Simulation summary

Crystal; System; Functional; Remark; Result
few-layer MoS2 (8 layers, stacked AbA/BcB/CaC/AbA/BcB/CaC/AbA/BcB); registry given bottom first, anions in caps; r²SCAN+rVV10; not checked against measurements; "electrostatic potential offset of layer 5 relative to layer 4 (averaged over each layer's atoms, layers labelled from the bottom) -57.5 mV; charge transfer (CT) in electrons from lower layer 4 to upper layer 5 1.80 ×10¹² cm⁻²; electrostatic potential offset of layer 6 relative to layer 5 (averaged over each layer's atoms, layers labelled from the bottom) -57.4 mV; charge transfer (CT) in electrons from lower layer 5 to upper layer 6 1.80 ×10¹² cm⁻²; electrostatic potential offset of layer 7 relative to layer 6 (averaged over each layer's atoms, layers labelled from the bottom) -57.4 mV; charge transfer (CT) in electrons from lower layer 6 to upper layer 7 1.79 ×10¹² cm⁻²"
5-layer stack of WS2 in AbA CaC BcB CbC BaB stacking; registry given bottom first, anions in caps; r²SCAN+rVV10; not checked against measurements; "electrostatic potential offset of layer 5 relative to layer 4 (averaged over each layer's atoms, layers labelled from the bottom) -60.4 mV; charge transfer (CT) in electrons from lower layer 4 to upper layer 5 1.71 ×10¹² cm⁻²"
5-layer stack of BN in Ab Bc Ab Bc Cb stacking; registry given bottom first, anions in caps; r²SCAN+rVV10; not checked against measurements; "electrostatic potential offset of layer 5 relative to layer 4 (averaged over each layer's atoms, layers labelled from the bottom) -22.5 mV; charge transfer (CT) in electrons from lower layer 4 to upper layer 5 0.17 ×10¹² cm⁻²"